Zn substituting for Al at the Σ3 (112)[1-10] symmetric tilt grain boundary in CsCl-type RuAl, one solute atom per 0.87 nm²
functional: r2SCAN
remark: not checked against measurements; the host has moments that may be an artifact
solute segregation energy to the energetically preferred site from a substitutional site in bulk RuAl (negative if bound): -0.29 eV